DFT results

DFT-PBEsol gives a substitutional chromium impurity at the zinc site in wurtzite ZnO (P6₃mc) (q = +1, 3 unpaired spins) (remark: the force constants are rough; sensitive to a small gap between the defect's levels) a Cr self-force constant along the softest principal axis of 18.4 eV/Å², a middle eigenvalue of the on-site force-constant matrix of Cr of 18.7 eV/Å² and an on-site spring constant k_max of chromium in the direction of greatest stiffness of 22.3 eV/Å².

DFT-PBEsol predicts that a substitutional chromium atom in diamond-cubic Ge (charge state 0, 2 unpaired spins) (remark: from a small supercell, whose images affect the defect strongly; the host's gap nearly or wholly closes in this functional; sensitive to a small gap between the defect's levels) has a direction-independent on-site spring constant k of chromium of 10.5 eV/Å².